First-principles data

Calculations on the (10-13) surface of TiNbGa (P63/mmc) with r²SCAN yield a surface energy γ of 2.35 J m⁻².

With r²SCAN, we obtain for the (001) surface of Sr2IrO4 (I41/acd) a surface energy γ of 0.68 J m⁻².

With r2SCAN+rVV10, we obtain for the (11-1) surface of alpha-Bi2O3 (P21/c) a surface energy γ of 0.52 J m⁻².

Calculations on the (331) surface plane of Al2LiRh (Fm-3m) with r²SCAN yield a surface energy γ of 1.45 J m⁻².

Calculations on the (120) surface of PbCuO2 (Imma) with r²SCAN yield a surface energy γ of 0.68 J m⁻².

Calculations on the (001) surface plane of Lu8MnO24Y7 (C2/m) with r²SCAN yield a surface energy γ of 1.13 J m⁻².

Calculations on the (010) surface plane of barium tungsten oxide-II with r²SCAN yield a surface energy γ of 0.57 J m⁻².

With r²SCAN, we obtain for the (100) surface of Be2Sn2As3P (C2) a surface energy γ of 0.92 J m⁻².

Calculations on the (001) surface of Mg2MoO4 (P4122) with r2SCAN+U yield a surface energy γ of 1.39 J m⁻².

Calculations on the (041) surface plane of Ag2BaPd3 (Cmmm) with r²SCAN yield a surface energy γ of 1.04 J m⁻².

Calculations on the (101) surface plane of Ga2P4SiZn (I-42m) with r²SCAN yield a surface energy γ of 1.17 J m⁻².

Calculations on the (131) surface plane of Al3CuMn2 (Cmmm) with r²SCAN yield a surface energy γ of 1.49 J m⁻².

With r²SCAN, we obtain for the (102) surface plane of Ge4Ti3Zr2 (P21/c) a surface energy γ of 1.91 J m⁻².

Calculations on the (110) surface plane of Mn5O13Sr5 (P4/m) with r2SCAN+rVV10 yield a surface energy γ of 1.31 J m⁻².

With r²SCAN, we obtain for the (100) surface plane of Cl40PbTl24Zn7 (I-4m2) (remark: perhaps lowered by a distortion) a surface energy γ of 0.16 J m⁻².

Calculations on the (211) surface of Ta2WRu (Fm-3m) with r²SCAN yield a surface energy γ of 3.33 J m⁻².

With RPBE, we obtain for the (116) surface plane of CeIn6PbPt2 (I4/mmm) a surface energy γ of 0.59 J m⁻².

Calculations on the (112) surface of AgCu2SbTe4 (I-42m) with r2SCAN+rVV10 yield a surface energy γ of 0.40 J m⁻².

Calculations on the (0001) surface plane of Pd3Se2Tl2 (R-3m) with r²SCAN yield a surface energy γ of 0.28 J m⁻².

With r²SCAN, we obtain for the (201) surface plane of orthorhombic lithium magnesium nitride a surface energy γ of 1.02 J m⁻².

Calculations on the (10-12) surface of YRh2Si (P63/mmc) with r2SCAN+rVV10 yield a surface energy γ of 2.10 J m⁻².

Calculations on the (111) surface of Mg3Al2 (P4132) with r²SCAN yield a surface energy γ of 0.79 J m⁻².

With r2SCAN+rVV10, we obtain for the (10-14) surface plane of Al10MgO16 (R3m) (remark: may be polar) a surface energy γ of 2.08 J m⁻².

With GGA-PBEsol, we obtain for the (211) surface plane of calcium boride (Pm-3m) a surface energy γ of 2.39 J m⁻².

Calculations on the (118) surface plane of AlGaMg (I41/amd) with r²SCAN yield a surface energy γ of 0.64 J m⁻².

Calculations on the (211) surface plane of DyTl3 (Pm-3m) with r²SCAN yield a surface energy γ of 0.67 J m⁻².

With r2SCAN+rVV10, we obtain for the (100) surface of Cd2Sn2As3P (C2) a surface energy γ of 0.75 J m⁻².

With r2SCAN+U+rVV10, we obtain for the (11-1) surface of Ca3CoMnO6 (C2/c) a surface energy γ of 1.35 J m⁻².

Calculations on the (10-11) surface plane of Ge2Nb3 (P63/mcm) with r²SCAN yield a surface energy γ of 2.09 J m⁻².

With r²SCAN, we obtain for the (041) surface plane of Al5Cu6 (Cmmm) a surface energy γ of 1.12 J m⁻².

Calculations on the (113) surface of AgAu5Ga (P4/mmm) with r²SCAN yield a surface energy γ of 0.88 J m⁻².

With r²SCAN, we obtain for the (001) surface plane of CaMn2P2 (I4/mmm) (remark: may be polar) a surface energy γ of 1.22 J m⁻².